DFT results

HSE06 hybrid DFT predicts that an O vacancy in a stack of monoclinic HfO2(010) between W(110) electrodes (1.7 Å from the electrode's outer plane at interface 1, at a site bonded to 1 Hf + 2 W, 9.4×10¹³ per cm²) (remark: one site in one model; only its sign was checked against measurements) has a shift of the electron barrier (positive if the effective work function rises) of 0.00 eV.

HSE06 hybrid DFT gives O on N's site in a stack of amorphous Al2O3 between TiN(001) electrodes (in the electrode's outer plane at interface 1, at a site bonded to 1 Al + 5 Ti, 8.6×10¹³ per cm²) (remark: one site in one model; includes a wider rearrangement of the stack; only its sign was checked against measurements) a shift of the electron barrier (positive if the effective work function rises) of -0.06 eV.

DFT (PBEsol) gives interstitial O in a Ti₃AlC(001)/m-HfO₂(001)/Ti₃AlC(001) stack (2.1 Å from the electrode's outer plane at interface 2, 7.5×10¹³ per cm²) (remark: one site in one model; includes a wider rearrangement of the stack; the oxide holds a little charge at the Fermi level; only its sign was checked against measurements) a shift of the electron barrier (positive if the effective work function rises) of 0.08 eV.

DFT (PBEsol) predicts that N substituting for O in amorphous SiO₂ sandwiched between Pt(111) electrodes (1.3 Å from the electrode's outer plane at interface 1, at a site bonded to 2 Pt + 1 Si, 9.9×10¹³ per cm²) (remark: one site in one model; only its sign was checked against measurements) has a shift of the electron barrier (positive if the effective work function rises) of -0.13 eV.

r2SCAN meta-GGA predicts that Zr-site Si in TiN(111)/o-phase Hf₀.₅Zr₀.₅O₂/TiN(111) (2.1 Å from the electrode's outer plane at interface 1, at a site bonded to 6 O, 6.3×10¹³ per cm²) (remark: one site in one model; the defect moves or rebonds away from this site; includes another atom's leaving its site; includes a wider rearrangement of the stack; the oxide holds a little charge at the Fermi level; only its sign was checked against measurements) has a shift of the electron barrier (positive if the effective work function rises) of 0.07 eV.

DFT (PBEsol) predicts that N on O's site in a stack of amorphous HfO2 and amorphous SiO2 between TiN(001) electrodes with 1.7 more O per nm² (2.0 Å from the electrode's outer plane at interface 1 (with the amorphous HfO2), at a site bonded to 2 Hf + 1 Ti, 8.6×10¹³ per cm²) (remark: one site in one model; only its sign was checked against measurements) has a shift of the electron barrier (positive if the effective work function rises) of 0.04 eV.

HSE06 hybrid DFT predicts that V_O defect in a stack of a-Al₂O₃ sandwiched between Mo(110) electrodes (1.1 Å from the electrode's outer plane at interface 1, at a site bonded to 1 Al + 3 Mo, 8.9×10¹³ per cm²) (remark: one site in one model; only its sign was checked against measurements) has a shift of the electron barrier (positive if the effective work function rises) of 0.06 eV.

HSE06 hybrid DFT gives F substituting for O in a TiN(001)/monoclinic HfO₂(010)/TiN(001) stack carrying 3.7 extra O atoms per nm² (2.0 Å from the electrode's outer plane at interface 1, at a site bonded to 2 Hf + 1 Ti, 9.4×10¹³ per cm²) (remark: one site in one model; only its sign was checked against measurements) a shift of the electron barrier (positive if the effective work function rises) of -0.14 eV.

r2SCAN meta-GGA gives aluminum on tantalum's site in a stack of monoclinic HfO₂(001) sandwiched between TaC(001) electrodes (in the electrode's outer plane at interface 1, at a site bonded to 5 C + 1 O, 7.5×10¹³ per cm²) (remark: one site in one model; includes another atom's leaving its site; another form of the defect shifts it differently; only its sign was checked against measurements) a shift of the electron barrier (positive if the effective work function rises) of 0.23 eV.

r2SCAN meta-GGA predicts that O interstitial in an W(110)-electroded amorphous Al₂O₃ stack (3.5 Å inside the electrode from interface 1, 8.8×10¹³ per cm²) (remark: one site in one model; only its sign was checked against measurements) has a shift of the electron barrier (positive if the effective work function rises) of -0.01 eV.

DFT (PBEsol) gives the Ti_Si substitution in the Ru(0001)/amorphous SiO₂/Ru(0001) sandwich containing 1.1 extra O per nm² (2.6 Å from the electrode's outer plane at interface 1, at a site bonded to 4 O, 10.5×10¹³ per cm²) (remark: one site in one model; another form of the defect shifts it differently; only its sign was checked against measurements) a shift of the electron barrier (positive if the effective work function rises) of 0.23 eV.

r2SCAN meta-GGA gives a Ta vacancy in a stack of amorphous HfO2 between TaN(001) electrodes with 4.8 more O per nm² (in the electrode's outer plane at interface 1, at a site bonded to 5 N + 1 O, 8.0×10¹³ per cm²) (remark: one site in one model; includes a wider rearrangement of the stack; only its sign was checked against measurements) a shift of the electron barrier (positive if the effective work function rises) of 0.16 eV.

r2SCAN meta-GGA gives interstitial N in a stack of monoclinic ZrO₂(010) between TiN(001) electrodes with 5.5 extra O per nm² (0.7 Å from the electrode's outer plane at interface 1, 9.2×10¹³ per cm²) (remark: one site in one model; includes a wider rearrangement of the stack; another form of the defect shifts it differently; only its sign was checked against measurements) a shift of the electron barrier (positive if the effective work function rises) of 0.12 eV.

r2SCAN meta-GGA predicts that O interstitial in an Ru(0001)-electroded amorphous HfO₂ stack (3.5 Å inside the electrode from interface 1, 10.5×10¹³ per cm²) (remark: one site in one model; only its sign was checked against measurements) has a shift of the electron barrier (positive if the effective work function rises) of 0.03 eV.

r2SCAN meta-GGA predicts that an O vacancy in a stack of amorphous SiO2 between TiN(001) electrodes with 1.7 more O per nm² (1.9 Å from the electrode's outer plane at interface 2, at a site bonded to 1 Si + 1 Ti, 8.6×10¹³ per cm²) (remark: one site in one model; only its sign was checked against measurements) has a shift of the electron barrier (positive if the effective work function rises) of 0.21 eV.

LAK gives the Ti_Si substitution in the Mo(110)/amorphous SiO₂/Mo(110) sandwich containing 1.8 extra O per nm² (2.5 Å from the electrode's outer plane at interface 1, at a site bonded to 4 O, 8.9×10¹³ per cm²) (remark: one site in one model; includes another atom's leaving its site; includes a wider rearrangement of the stack; only its sign was checked against measurements) a shift of the electron barrier (positive if the effective work function rises) of 0.21 eV.